| crystal | system | method | remark | migration energy of the substitutional iron–copper vacancy complex along [-101] [eV] | migration energy of the substitutional iron–copper vacancy complex along [1-21] [eV] |
|---|---|---|---|---|---|
| diffusion of Fe along the Cu(111)–β-Si3N4(0001) coincidence boundary | near-coincidence 9:1 cell, rotated through 0°, Si3N4 layer under -0.3% and -0.3% in-plane strain | RPBE | the same calculation in r2SCAN missed its lab check; an idealized interface | 1.35 | 1.35 |